In6Bi2SbTe2Se (space group Cm); DFT-LDA (remark: doubtful: it includes the strain energy of another functional's geometry); mixing energy relative to In6Sb3Te2Se and In6Bi3Te2Se in the C2/m structure -0.620 meV/atom